NbZn<sub>2</sub>Ga (space group P4/mmm, No. 123), aluminum-on-gallium substitution, 1 out of 8 | r2SCAN | electronic DOS in a window of about ±0.4 eV centered on the Fermi energy 0.214 states/eV per atom
Hf<sub>3</sub>Zr<sub>3</sub>TiN<sub>7</sub> (space group I4mm, No. 107), carbon-on-nitrogen substitution (site 5 of 7), 14.3% C-doped | mBEEF | electronic DOS in a window of about ±0.4 eV centered on the Fermi energy 0.324 states/eV per atom
CaF2-type cobalt disilicide | HSE06 | electronic DOS in a window of about ±0.4 eV centered on the Fermi energy 0.270 states/eV per atom
Sc<sub>2</sub>Pt<sub>5</sub>Ge (space group Pbam, No. 55), zirconium-on-scandium substitution, 1 out of 8 | PBEsol | electronic DOS in a window of about ±0.4 eV centered on the Fermi energy 0.556 states/eV per atom
EuMn2As2 (space group P-3m1), neutral Eu vacancy, 30-atom cell | HSE06 | electronic DOS in a window of about ±0.4 eV centered on the Fermi energy 0.445 states/eV per atom | near-E<sub>F</sub> spin polarization -17.91 % | net spin magnetization integrated over the cell 5.886 Bohr magnetons | maximum site-projected spin moment 6.891 Bohr magnetons
Nb10LiGa7 (space group Cm), close pair | SOGGA | electronic DOS in a window of about ±0.4 eV centered on the Fermi energy 0.548 states/eV per atom
Fe<sub>7</sub>Co (space group Pmmm, No. 47), neutral vacant cobalt site, 32 atoms/cell | r2SCAN+rVV10 | electronic DOS in a window of about ±0.4 eV centered on the Fermi energy 0.636 states/eV per atom | near-E<sub>F</sub> spin polarization -56.61 % | net spin magnetization integrated over the cell 80.2 Bohr magnetons | maximum site-projected spin moment 2.958 Bohr magnetons
Ti<sub>10</sub>Ga<sub>6</sub>N (space group P-31m, No. 162) | PBEsol | electronic DOS in a window of about ±0.4 eV centered on the Fermi energy 0.917 states/eV per atom
Ta<sub>4</sub>C<sub>2</sub>SeS<sub>3</sub> (space group Pm, No. 6) | r2SCAN+D3(BJ) | electronic DOS in a window of about ±0.4 eV centered on the Fermi energy 0.238 states/eV per atom | mixing energy relative to Ta<sub>2</sub>CS<sub>2</sub> and Ta<sub>2</sub>CSe<sub>2</sub> in the R-3m structure 0.559 meV atom⁻¹
Ca<sub>3</sub>Ni<sub>2</sub>Sn<sub>4</sub> (space group C2/m, No. 12), antimony-on-tin substitution (9-fold site), 1 out of 16 | r2SCAN | electronic DOS in a window of about ±0.4 eV centered on the Fermi energy 0.492 states/eV per atom
La<sub>4</sub>Ir<sub>3</sub>Cu (space group Pmm2, No. 25), neutral vacant iridium site (site 1 of 3), 32 atoms/cell | r2SCAN+D3(BJ)-ATM | electronic DOS in a window of about ±0.4 eV centered on the Fermi energy 0.610 states/eV per atom
LaZn<sub>2</sub>GaGe (space group Cmme, No. 67), aluminum-on-germanium substitution, 1 out of 6 | HSE06 | electronic DOS in a window of about ±0.4 eV centered on the Fermi energy 0.185 states/eV per atom